We ran RPBE on rescaled r²SCAN geometries on interstitial He (Heᵢ) diffusion in TiSi₂ (space group Cmcm) (remark: not checked against measurements; reaching this path from the most stable site may cost more) and found that its migration barrier for diffusion in three dimensions (without zero-point energy) is 1.58 eV and its migration barrier for diffusion in three dimensions (with zero-point energy from r2SCAN) is 1.52 eV.

When a V_O–F complex near the a-SiO₂/β-Ga₂O₃(-201) interface (site 1.0 Å deep in the β-Ga₂O₃ layer from interface 1) is calculated with r²SCAN (remark: one site in one model; not checked against measurements), the binding energy (positive if bound) relative to interstitial F 6.3 Å into the β-Ga2O3 (Fermi level at the VBM of β-Ga2O3) is 4.19 eV, the binding energy (positive if bound) relative to interstitial F 6.3 Å into the β-Ga2O3 (Fermi level at mid-gap of β-Ga2O3) is 4.19 eV and the binding energy (positive if bound) relative to interstitial F 6.3 Å into the β-Ga2O3 (Fermi level at the CBM of β-Ga2O3) is 1.24 eV.

When one impact of a neutral 5 eV O atom on free monolayer of h-BN (incident along the normal, aimed at a point 0.1 Å from the highest B atom, on a line that passes 0.10 Å from B at the top and 1.38 Å from N at the top, slab at 0 K, depths below the host's highest atom, negative above it) is calculated with r²SCAN molecular dynamics (remark: the total energy wasn't well conserved; one trajectory, not a mean), the kinetic energy of the projectile (at 1.2 fs) is 5.04 eV, the kinetic energy of the projectile (at 9.2 fs) is 5.06 eV, the kinetic energy of the projectile (at 17.3 fs) is 4.85 eV, the kinetic energy of the projectile (at 26.8 fs) is 1.20 eV, the kinetic energy of the projectile (at 50.7 fs) is 0.78 eV and the kinetic energy of the projectile (at 70.4 fs) is 0.76 eV.

When the Sc-Y pair (Sc_Hf–Y_Hf) in ordered Hf₀.₅Zr₀.₅O₂ (space group Pc) (polar orthorhombic phase, Hf and Zr in alternate (001) planes, charge -1, spin 1/2, about C1 symmetry, nucleus: Hf with 7 O at 2.08 to 2.23 Å, 3.58 Å from the atom with the most spin) is calculated with PBEsol on HSE06 geometries (remark: this charge is never the stable one), the net spin on the atom (in its Voronoi cell) is -0.004 electrons.